Computed values

* β-trisilicon tetranitride, arsenic at the nitrogen position, charge -1, spin 1/2, on the N site with 3 Si at a mean 1.74 Å, about C1 symmetry, nucleus: Si with 4 N at 1.72 to 1.80 Å and 1 Si at 2.44 Å, 2.44 Å from the atom with the most spin: DD-PBE0 on HSE06 geometries (remark: this charge is never the stable one) site spin magnetisation (Voronoi-cell integration) 0.177 electrons
* pristine (0001) facet of Ru, ordered monolayer of the phosphonic acid C12H11O3P (R-PO(OH)2 → RPO3H* + ½ H2, R = biphenyl-4-yl), 3.17 molecules per nm², 1 per cell: rev-vdW-DF2 average number of bonds between adsorbate and surface, N_b 2 per molecule, average O–Ru bond length (molecule–surface) 2.13 angstrom
* hexagonal zinc monoxide in P6₃mc, no. 186, H on an interstitial site at the growth-type I1 stacking fault on (0001), charge +1: PBEsol on r2SCAN geometries (remark: not checked against measurements) minimum segregation energy over sites in the planar fault, for the side of the polar fault on which the defect has the lower energy, negative if bound to the fault -0.011 eV
* dissociation of adsorbed SiHF₂ into SiHF* and F* on Si-terminated NiSi₂(111): rev-vdW-DF2 F-Si bond length in the transition state (breaking bond) 1.80 angstrom, magnitude of the imaginary frequency at the transition state in the rigid-slab approximation 112 1/cm, q_ads(TS), net Bader charge -0.23 e, change in forward activation energy on including zero-point energy -0.03 eV
* H₃O⁺-mediated Nb–O bond hydrolysis in NbO(OH)₂–ONbO(OH)₂ (Nb₂O₅ cluster model) in aqueous solution, 3 further explicit waters, etchant at 1 mol/L, hydrolysis: PBE0-D3(BJ)/SMD//B3LYP-D4 (remark: this method missed its lab check; includes the metal's uptake of water; the metal may hold too few waters; forms with a further bridge, which can be much lower, were left out) ΔG_RC relative to isolated reactants (T = 25 °C) -7.4 kJ mol⁻¹, relative Gibbs energy of the post-reaction complex (25 °C, separated reactants as zero) 34.3 kJ mol⁻¹
* pristine copper (111) surface, one impact of a neutral 25 eV O atom, incident along the normal, aimed at a point 0.1 Å from the highest Cu atom, on a line that passes 0.10 Å from Cu at the top and 1.36 Å from Cu 2.1 Å below the top, slab at 0 K, depths below the host's highest atom, negative above it: r2SCAN molecular dynamics (remark: one trajectory, not a mean) potential energy change ΔV at 24.8 fs along the trajectory 3.58 eV, potential energy change ΔV at 67.4 fs along the trajectory 8.66 eV, potential energy change ΔV at 153.7 fs along the trajectory 8.06 eV
* gas-phase reaction Pd(PF3)4 → Pd(PF3)3 + PF3: CCSD(T)//PBE0-D3(BJ) (remark: not checked against measurements) bond dissociation enthalpy at 298 K 86.5 kJ mol⁻¹
* gas-phase dipolar dissociation e⁻ + HfCl₄(AsH₃) → HfCl₄⁻ + AsH₃⁺ + e⁻: B2GP-PLYP-D3(BJ)//ωB97X-D3(BJ) (remark: not checked against measurements) E_th (thermochemical, 0 K) 9.01 eV
* non-crystalline Al₂O₃ with 7.2 surface OH groups per square nanometer, reaction O-H* + HfCl4 → O-HfCl3* + HCl at a full inhibitor layer of butylphosphonic acid (bound by BuPO3H2 + OH* → PC4H10O3* + H2O; 5.4 per nm²), 1.11 nm² cell, gas at 10 Pa: transition-state theory on rev-vdW-DF2//r2SCAN+rVV10 (remark: not checked against measurements; from a constrained structure, not a true saddle; one patch of a glass that a learned potential made; the reference layer relaxed to a lower form; the slab has a lower form; with estimated vibrations) decadic logarithm of the rate coefficient in s⁻¹ for reaction out of the adsorbed state at 250 °C -52.2
* non-crystalline HfO₂ with 6.7 surface OH groups per square nanometer, reaction [C2H5O]* + Ru(tmm)(CO)3 → [C2H5O]Ru(tmm)(CO)2* + CO (Ru(tmm)(CO)3 = tricarbonyl(trimethylenemethane)ruthenium) at a full inhibitor layer of ethanol (bound by EtOH + OH* → C2H5O* + H2O; 5.9 per nm²), less one molecule per cell,, 1.19 nm² cell, gas at 10 Pa: transition-state theory on optB88-vdW//r2SCAN+rVV10 (remark: not checked against measurements; a higher saddle may lie on the way; from a constrained structure, not a true saddle; one patch of a glass that a learned potential made; the constraint may raise the top; with estimated vibrations) decadic logarithm of the rate coefficient in s⁻¹ for reaction out of the adsorbed state at 250 °C -18.4
* otherwise H-covered 3C-SiC(001)-2×1, reaction C2H2(g) → C2H2* (addition to dangling bonds; one C atom bonds to each site) at the two atoms of one dimer (bare Si and bare Si), 1.52 nm² cell: r2SCAN+rVV10 (remark: the saddle may be that of another motion) ZPE(TS) − ZPE(adsorbed state) -0.01 eV, ΔZPE of the transition state relative to the separated reactants 0.05 eV
* gaseous GeCl2(NMe2), name: dichloro(dimethylamido)germanium: binary-encounter-Bethe (BEB) theory on Hartree-Fock orbitals with an ωB97M-V threshold (remark: not checked against measurements; its ionization threshold is unsure) k_ion (Maxwellian electrons, k_BT = 2 eV) 4.1e-16 m³/s, k_ion (Maxwellian electrons, k_BT = 3 eV) 3.2e-15 m³/s, k_ion (Maxwellian electrons, k_BT = 5 eV) 2.1e-14 m³/s, k_ion (Maxwellian electrons, k_BT = 10 eV) 1.1e-13 m³/s
* aluminium nitride in P6₃mc, no. 186, periodically ordered alloy containing 1 Ga_Al per 4 Al lattice sites, wurtzite structure, neutral Al3GaN4 cell of symmetry P3m1, Ga fills whole (0001) planes, in shear on (10-10) along [-12-10], other stresses relaxed: PBEsol Cauchy shear stress τ under 21% shear deformation 17.4 GPa, Cauchy shear stress τ under 23.3% shear deformation 17.6 GPa, Cauchy shear stress τ under 24.5% shear deformation 17.6 GPa, Cauchy shear stress τ under 26.2% shear deformation 17.2 GPa, Cauchy shear stress τ under 28% shear deformation 16.4 GPa
* single gas-phase pair of neutral K and Br atoms, lowest electronic state found, relative to the separate atoms: scalar-relativistic r2SCAN (remark: not checked against measurements) interaction energy ΔE_int at 0.5 Å 1246.6 eV, interaction energy ΔE_int at 0.6 Å 703.3 eV, interaction energy ΔE_int at 0.7 Å 435.6 eV, interaction energy ΔE_int at 0.8 Å 285.3 eV, interaction energy ΔE_int at 0.9 Å 190.9 eV, interaction energy ΔE_int at 1 Å 128.0 eV
* interstitial Sc solute atom in hydrogenated amorphous silicon carbonitride SiCN:H (39% H), charge +1, mean over cells: r²SCAN (remark: not checked against measurements; the glass is a bond-switching model; an electronic state is unsure) barrier for 10 Å migration out of its deepest site 4.05 eV
* otherwise H-terminated Si(110), reaction SiHCl3(g) → SiCl3* + H* (dissociative adsorption) at two top atoms that surface each other across a trough (bare Si and bare Si), 1.25 nm² cell: rev-vdW-DF2//r2SCAN+rVV10 (remark: not checked against measurements) adsorption energy before reaction (negative if bound) -0.31 eV, ΔE_rxn from the separated reactants to the product -2.33 eV
* [AsCl(OH)₂] (solvent: water), trigonal pyramidal, singlet: B3LYP-D4/C-PCM with no outer waters internuclear distance between the most positively charged H and the O bonded to it 0.975 angstrom, zero point energy E_ZP 73.6 kJ mol⁻¹, As coordination number 3
* cubic carbon in Fd-3m, no. 227, substitutional mercury atom, net spin 3 μB at charge +1 and 2 μB at charge 0: HISS (remark: the spin is unsure) configuration-coordinate difference ΔQ between the q = +1 and q = 0 equilibrium geometries 0.94 amu^½ Å, ΔR_max between charge states +1 and 0 0.06 angstrom
* Ir2Si in Pnma: RPBE//rev-vdW-DF2 heat of formation -0.5 eV/atom
* (Ba, F)-codoped TiO₂ in the α-PbO₂ structure (1 Ba_Ti + 2 F_O in 8 f.u.), lowest arrangement found, stress-free: LDA (remark: the same calculation in r2SCAN+rVV10 missed its lab check; the rutile cell is partly reconstructed; the α-PbO2-type cell is partly reconstructed; these methods wrongly put other TiO2 phases below rutile; the α-PbO2-type cell's phonons weren't tested) E_rel (rutile reference) -50.0 meV per formula unit
* free-standing (110) slab of polar orthorhombic (Pca21) Hf₀.₅Zr₀.₅O₂ with 8 cation layers, polar axis c, Hf and Zr in alternate planes, in-plane lattice relaxed, with areas as cut, bare: r2SCAN+rVV10 (remark: not checked against measurements) effective coordination number (ECoN) of cation layer 1, counted from the surface (average of the two surfaces) 5.3, effective coordination number (ECoN) of cation layer 2, counted from the surface (average of the two surfaces) 6.6, effective coordination number (ECoN) of cation layer 3, counted from the surface (average of the two surfaces) 6.8, effective coordination number (ECoN) of cation layer 4, counted from the surface (average of the two surfaces) 6.8
* surface decomposition of CH₂C* to CHC* + H* on the Si termination of TiSi₂(111) in the C54 phase: harmonic transition-state theory on RPBE//rev-vdW-DF2 lg(k_fwd/s⁻¹) at 200 °C 0.8, lg(k_fwd/s⁻¹) at 300 °C 2.9, lg(k_fwd/s⁻¹) at 400 °C 4.4, log10 of the reverse rate constant in s⁻¹ at 300 °C, per site at unit coverages 6.5
* amorphous In-Zn oxide (In:Zn = 1:3), O atom (of those within 4 Å) whose 1s level changes most at an O vacancy holding one H (charge +1): LAK ΔSCF on r2SCAN geometries (remark: not checked against measurements; a learned potential made the glass; some sites aren't minima in HSE06; some sites include a lasting rearrangement of the glass) dispersion (1 s.d.) of oxygen 1s core-level shifts among 12 sites 0.36 eV
* Hf single atom on pristine 1H-phase MoTe₂ monolayer, free-standing: RPBE on r2SCAN+rVV10 geometries (remark: not checked against measurements; the top is a crossing of two electronic states; a trap on the path costs more to leave; assumes that the spin changes freely) trans-sheet penetration energy barrier measured from the as-landed position 0.32 eV
* amorphous Ga-Zn mixed oxide with a molar Ga-to-Zn ratio of 1:5, Zn atom (bonded to 4 O; 2.95 Å from the defect) at interstitial H (charge -1; as a hydroxyl; nearest metals Zn at 2.4 Å, Zn at 2.4 Å, Zn at 2.4 Å, Ga at 2.9 Å and Zn at 2.9 Å): r²SCAN (remark: such values missed their lab check; a learned potential made the glass; metals trap two of the electrons, and in HSE06 such forms are almost never as stable as charge +1) zinc-67 quadrupolar coupling C_Q 21.3 MHz, electric field gradient asymmetry parameter 0.15
* the gas-phase dissociative ionization e⁻ + RuF3Cl → RuF3⁺ + Cl + 2 e⁻: r2SCAN-D4//ωB97X-D3(BJ) (remark: not checked against measurements; a ground state's spin is unsure) E_th (thermochemical, 0 K) 13.26 eV
* gas-phase reaction Ta(SiH3)Cl4 → Ta(SiH3)Cl3 + Cl: PBE0-D3(BJ) reactant Ta-Cl distance to the leaving group 2.296 angstrom, overall Wiberg-Mayer bond order between the leaving ligand and the rest of the complex 0.98, relaxed force constant of the breaking bond 234 N/m, q_Bader(leaving ligand) in the reactant -0.55 e, electronic bond dissociation energy without fragment relaxation 451 kJ mol⁻¹
* gaseous BHCl2, name: dichloroborane: binary-encounter-Bethe (BEB) theory on Hartree-Fock orbitals with an ωB97M-V threshold (remark: not checked against measurements) total electron-impact ionization cross section Q_ion(100 eV) 7.90 Å², total electron-impact ionization cross section Q_ion(200 eV) 6.12 Å², total electron-impact ionization cross section Q_ion(500 eV) 3.51 Å², total electron-impact ionization cross section Q_ion(1000 eV) 2.11 Å²
* a shorted capacitor of wurtzite AlN (0001) between Nb-ended NbN(111) electrodes, 8 cation planes thick, rock-salt NbN strained to fit the film, abrupt single-domain model, at the interface that the polarization points toward: r2SCAN+rVV10 (remark: not checked against measurements; an electrode reconstructed) d(outermost film cations–first electrode plane) 2.28 angstrom, buckling of the interfacial electrode plane 0.00 angstrom, area-normalized Bader charge of the adjacent half-electrode 1.42 e/nm², average net Bader charge of the outermost N in the film -2.40 e, maximum height of the film's N atoms above its outermost cation plane -0.61 angstrom
* (101) surface of α-cristobalite SiO₂ with a single-silanol density of 4.9 nm⁻², etch step (*O)2Si(OH)2 + H2O(g) → (*O)Si(OH)3 + *OH (H2O breaking the Si-O back bond, with a neighbouring group of the surface as the proton's relay; once the site has reacted with 1 H2O), 1.63 nm² cell: HSE06-D3(BJ)//r2SCAN+rVV10 calculated E_gap (thin slab, incl. surface states, before reaction) 7.73 eV, HOMO level of the slab before the etch step (E_vac = 0) -9.36 eV, slab LUMO energy vs. vacuum before the reaction step -1.63 eV, calculated E_g of the thin slab at the TS, surface states included 6.87 eV
* hexagonal molybdenum monophosphide in P-6m2, no. 187, unsupported nanowire of diameter 0.92 nm with its axis along [10-10], made, 26 atoms per repeat, as Mo13P13: r²SCAN (remark: not checked against measurements; magnetic here, unlike the bulk, perhaps spuriously) excess energy with respect to bulk at 0 K 1.025 eV/atom, excess energy per unit nominal surface area at 0 K 2.63 J m-2
* P42/nmc tetragonal HfO₂:N (9.38% of anion sites) with charge-compensating V_O (4.69% of O sites), stress-free, Hf32O55N6 cell: r2SCAN+rVV10 (remark: this method missed its lab check) ΔE relative to the polar Pca2_1 phase -16.6 meV per formula unit